Simulation summary

r²SCAN+rVV10 predicts that the reaction C5H9O2* + H2O → tBuCOOH + OH* at a full inhibitor layer of pivalic acid (bound by tBuCOOH + OH* → C5H9O2* + H2O; 3.3 per nm²) on amorphous HfO₂ with 6.7 OH/nm² (slab cell with a surface area of 1.19 nm²) (remark: one patch of a glass that a learned potential made) has a O-Hf distance at the transition state (a bond that the reaction breaks, shorter of two) of 2.17 Å, a O-Hf distance at the transition state (a bond that the reaction breaks, longer of two) of 3.57 Å, a lower bound on the transition state's imaginary frequency of 614 cm-1 and a zero-point correction to the transition-state energy (relative to the separated reactants) of -0.02 eV. r²SCAN+rVV10 gives the reaction Ru(tmm)(CO)3 → C7H5O3Ru* + H* (by C-H scission; Ru(tmm)(CO)3 = tricarbonyl(trimethylenemethane)ruthenium) at a full inhibitor layer of (tert-butyl)(dimethylamino)dimethylsilane (bound by SiMe2(tBu)(NMe2) → SiC8H20N* + ½ H2; 1.9 per nm²) on bare Ru(0001) (1.57 nm² cell) (remark: an unconfirmed saddle; the inhibitors move aside, over an unknown barrier) a reacting C-H distance at the transition state of 1.47 Å, a reacting H-Ru distance at the transition state of 1.68 Å and a reacting C-Ru distance at the transition state of 2.16 Å. transition-state theory on HSE06-D3(BJ)//r²SCAN+rVV10 gives RuO4 adsorbed on Si₀.₅Ge₀.₅(100)-(2×1):H (1 H per dimer atom) (slab cell with a surface area of 1.22 nm²) (remark: not checked against measurements; a lower, reacted state exists; one random arrangement of the alloy) a Arrhenius activation energy of molecular desorption (250 °C) of 0.29 eV, a log10 of the rate constant of molecular desorption in s⁻¹ (150 °C) of 11.6, a log10 of the rate constant of molecular desorption in s⁻¹ (250 °C) of 12.3, a log10 of the rate constant of molecular desorption in s⁻¹ (350 °C) of 12.7 and a log10 of the rate constant of molecular desorption in s⁻¹ (450 °C) of 13.0. optB88-vdW//r²SCAN+rVV10 gives the reaction Mo(CO)6 → Mo(CO)5* + CO* at a full inhibitor layer of trimethoxy(phenyl)silane (bound by SiPh(OMe)3 → SiC9H13O3* + ½ H2; 1.3 per nm²), less one molecule per cell, on bare W(110) (1.48 nm² cell) (remark: not checked against measurements) a reaction energy (from the separated reactants to the adsorbed products) of -4.67 eV. rev-vdW-DF2//r²SCAN+rVV10 gives the reaction MoO2Cl2 → MoO2Cl* + Cl* at a full inhibitor layer of 3-hexyne (bound by hexyne + H* → C6H11*; 2.8 per nm²), less one molecule per cell, on w-CoO(0001) with a bridging OH density of 5.7 × 10¹⁴ cm⁻² (Co native oxide model) (slab cell with a surface area of 1.40 nm²) (remark: not checked against measurements; a surface atom is drawn up, over an unknown barrier; the reference layer relaxed to a lower form; this method nearly closes the oxide's gap) a reaction energy (from the separated reactants to the adsorbed products) of -1.78 eV. ωB97M-V//r²SCAN+rVV10 predicts that the reaction O-H* + Al(iBu)3 → O-Al(iBu)2* + isobutane (Al(iBu)3 = triisobutylaluminium) at a full inhibitor layer of (dimethylamino)trimethylsilane (bound by SiMe3(NMe2) + H* → SiC3H9* + C2H7N; 0.7 per nm²) on methylated amorphous SiO2 (a model of SiOCH), with 2.8 Si-CH3 and 1.4 OH per nm² (1.45 nm² cell) (remark: not checked against measurements; one patch of a glass that a learned potential made; the slab may have a lower form) has a transition-state energy (relative to the separated reactants) of 0.62 eV, an activation barrier (from the adsorbed state) of 1.59 eV, a shift of the transition-state energy by the inhibitor (inhibited less uninhibited surface, each at its best site) of 1.56 eV, a reaction energy (from the separated reactants to the adsorbed products) of -1.88 eV and a reaction energy (from the separated reactants to the separated products) of -1.49 eV. rev-vdW-DF2//r²SCAN+rVV10 gives MoOCl4 adsorbed on hydroxylated rutile SnO₂(110), with 4.7 terminal OH and 4.7 bridging OH per nm² (slab cell with a surface area of 1.29 nm²) (remark: not checked against measurements; a lower, reacted state exists; includes a surface proton's move; sensitive to the slab's thickness) a molecular adsorption energy (negative if bound) of -0.91 eV. transition-state theory on rev-vdW-DF2//r²SCAN+rVV10 gives the reaction Hf(OiPr)4 → C12H27HfO4* + H* (by C-H scission; Hf(OiPr)4 = tetraisopropoxohafnium) on Pt (111), bare (1.67 nm² supercell, gas pressure 10 Pa) (remark: this method missed its lab check on sticking probabilities; its electronic state is in doubt) a log10 of the net rate per site in s⁻¹, ignoring competing reactions (150 °C) of 4.1, a log10 of the net rate per site in s⁻¹, ignoring competing reactions (250 °C) of 4.1, a log10 of the net rate per site in s⁻¹, ignoring competing reactions (350 °C) of 4.0 and a log10 of the net rate per site in s⁻¹, ignoring competing reactions (450 °C) of 4.0. optB88-vdW//r²SCAN+rVV10 predicts that the reaction Co(CO)3(NO) → Co(CO)2(NO)* + CO* at a full inhibitor layer of butanethiol (bound by BuSH → C4H9S* + ½ H2; 6.1 per nm²) on Cu (111), bare (slab cell with a surface area of 1.48 nm²) (remark: not checked against measurements; from a constrained structure, not a true saddle; the inhibitors move aside, over an unknown barrier) has a transition-state energy (relative to the separated reactants) of 3.53 eV, an activation barrier (from the adsorbed state) of 3.97 eV and a shift of the transition-state energy by the inhibitor (inhibited less uninhibited surface, each at its best site) of 3.96 eV. transition-state theory on r²SCAN+rVV10 predicts that MoCl5 adsorbed on a full inhibitor layer of benzoic acid (bound by PhCOOH → C7H5O2* + ½ H2; 5.6 per nm²), less one molecule per cell, on bare TiN(100) (1.78 nm² cell, gas at 10 Pa) (remark: not checked against measurements; each molecule is taken to wait as the bound ion; the adsorbed precursor is ionized, so this holds only at about one per cell; with estimated vibrations) has a log10 of the equilibrium fractional coverage by the intact molecule, ignoring reactions (400 °C) of 0.0. transition-state theory on r²SCAN+rVV10 gives MoCl5 adsorbed on a full inhibitor layer of butylphosphonic acid (bound by BuPO3H2 + OH* → PC4H10O3* + H2O; 4.7 per nm²), less one molecule per cell, on amorphous Ta₂O₅ with 4.7 OH/nm² (slab cell with a surface area of 1.27 nm²) (remark: not checked against measurements; one patch of a glass that a learned potential made; the reference layer relaxed to a lower form; the slab has a lower form; with estimated vibrations) a log10 of the prefactor of molecular desorption in s⁻¹ (400 °C) of 17.4. transition-state theory on rev-vdW-DF2//r²SCAN+rVV10 gives bis(cyclopentadienyl)ruthenium adsorbed on a-Si₂N₂O with mixed termination (1.7 NH₂ + 3.4 OH + 3.4 NH per nm²) (1.18 nm² supercell, gas pressure 10 Pa) (remark: not checked against measurements; one patch of a glass that a learned potential made; the slab has a lower form) a log10 of the equilibrium fractional coverage by the intact molecule, ignoring reactions (250 °C) of -6.9. r²SCAN+rVV10 predicts that triisobutylaluminium adsorbed on Mo (110), bare (slab cell with a surface area of 1.54 nm²) has a shortest distance from the molecule's Al to the surface's Mo of 2.70 Å. ωB97M-V//r²SCAN+rVV10 gives the reaction Ru(CO)3(tmm·H)* + H2 → Ru(CO)2(tmm·H)(H2)* + CO on amorphous MoO3 with 4.1 OH per nm² (a model of molybdenum's native oxide), carrying the product of O-H* + Ru(tmm)(CO)3 → O-Ru(CO)3(tmm·H)* (slab cell with a surface area of 1.46 nm²) (remark: not checked against measurements; one patch of a glass that a learned potential made; the ligand could probably leave far faster unaided) a transition-state energy (relative to the separated reactants) of 1.22 eV. r²SCAN+rVV10 gives the reaction Hf(NMe2)4 → C8H23HfN4* + H* (by C-H scission; Hf(NMe2)4 = tetrakis(dimethylamido)hafnium) on bare TiC(100) (1.21 nm² cell) a Bader charge of the reacting H atom at the transition state of 0.10 e. r²SCAN+rVV10 gives tricarbonyl(2,3-dimethylbutadiene)ruthenium adsorbed on β-Si₃N₄(0001) with a mixed termination of Si-H at 6.0 nm⁻² and NH at 6.0 nm⁻² (slab cell with a surface area of 1.50 nm²) (remark: not checked against measurements) a molecular adsorption energy (negative if bound) of -0.63 eV. rev-vdW-DF2//r²SCAN+rVV10 gives the reaction Hf(NEtMe)4 → HfC9H24N3* + C3H8N* (Hf(NEtMe)4 = tetrakis(ethylmethylamido)hafnium) on pristine NiSi(010) in the Pnma setting, where b is the smallest lattice parameter (slab cell with a surface area of 2.26 nm²) (remark: not checked against measurements; the slab has a lower form) a reaction energy (from the separated reactants to the adsorbed products) of -2.97 eV. optB88-vdW//r²SCAN+rVV10 gives H2O adsorbed on a full inhibitor layer of ethanol (bound by EtOH → C2H5O* + ½ H2; 5.4 per nm²) on Co (0001), bare (slab cell with a surface area of 1.47 nm²) (remark: r2SCAN+rVV10 missed its lab check on layers' densities and losses; includes a rearrangement of the surface) a molecular adsorption energy (negative if bound) of 0.05 eV. optB88-vdW//r²SCAN+rVV10 predicts that H2O adsorbed on a full inhibitor layer of pyridine (bound by pyridine → C5H4N* + H*; 3.8 per nm²) on clean C54-TiSi₂(001) surface (slab cell with a surface area of 1.57 nm²) (remark: r2SCAN+rVV10 missed its lab check on layers' densities and losses; the slab has a lower form) has a molecular adsorption energy (negative if bound) of -0.40 eV. transition-state theory on r²SCAN+rVV10 predicts that the reaction HfCl4 → HfCl3* + Cl* at a full inhibitor layer of (dimethylamino)trimethylsilane (bound by SiMe3(NMe2) → SiC5H14N* + ½ H2; 1.9 per nm²), less one molecule per cell, on bare cubic TaN(100), distorted (1.54 nm² cell, gas at 10 Pa) (remark: not checked against measurements; its electronic state is in doubt; the ideal slab's distortion is peculiar to this cell; the product can fall back, so it assumes a further step that takes 1 s; with estimated vibrations) has a log10 of the net rate per site in s⁻¹, ignoring competing reactions (150 °C) of -0.7, a log10 of the net rate per site in s⁻¹, ignoring competing reactions (250 °C) of -0.5 and a log10 of the net rate per site in s⁻¹, ignoring competing reactions (350 °C) of -0.5. transition-state theory on optB88-vdW//r²SCAN+rVV10 predicts that the reaction [C6H6N]* + GaCl3 → Cl* + [C6H6N]GaCl2 at a full inhibitor layer of aniline (bound by aniline + OH* → C6H6N* + H2O; 4.5 per nm²), less one molecule per cell, on amorphous Al₂O₃ with 7.2 OH/nm² (1.11 nm² supercell, gas pressure 10 Pa) (remark: not checked against measurements; from a constrained structure, not a true saddle; one patch of a glass that a learned potential made; the slab has a lower form; with estimated vibrations) has a log10 of the rate constant of the reaction from the adsorbed state in s⁻¹ (250 °C) of 3.9.